Calculated properties

According to LDA, ZrAlB4 (No. 47) (+2% equibiaxial strain in (001), other strain components zero) has a softest optical mode frequency at q = 0 (negative if unstable) of 122.4 cm^-1.